Computed values

amorphous In-Ga oxide (In:Ga = 1:5), Ga atom (bonded to 5 O; 2.98 Å from the defect) at an O vacancy (charge +2; the missing O was bonded to 3 Ga; nearest metals Ga at 2.0 Å, Ga at 2.0 Å, Ga at 2.3 Å, Ga at 2.8 Å and Ga at 3.0 Å) | HSE06 on r2SCAN geometries (remark: such values missed their lab check; a learned potential made the glass) | nuclear quadrupole coupling constant C_Q of ⁷¹Ga -13.5 MHz